DFT results

formula  symmetry  case  method  result
cubic CaSiO3 perovskite  Pm-3m  -  GLLB-SC  computed direct gap Eg,dir 8.198 eV
AlKO2  P6_3/mmc, No. 194  -  DD-r²SCANH  computed direct gap Eg,dir 8.104 eV
MgSnPb3Te5  R3m, No. 160  -  DFT-r2SCAN  computed direct gap Eg,dir 0.809 eV
AgAlO2  Pna21  +1.5% uniaxial strain along [010], other dimensions held  DFT-HSE06  computed direct gap Eg,dir 2.654 eV; median energy of optical transitions 9.921 eV
ilmenite-type ZnGeO3  -  -  mBJ  computed direct gap Eg,dir 4.616 eV
BaPdS2  Cmcm  -3% biaxial strain in the (001) plane  optB88-vdW  computed direct gap Eg,dir 0.433 eV
CdHg3S4  R3m  -  DFT-HSE06  computed direct gap Eg,dir 0.707 eV
C4H10N2O2  Pnma  -0.8% biaxial strain in the (100) plane  PBEsol+D3  computed direct gap Eg,dir 4.390 eV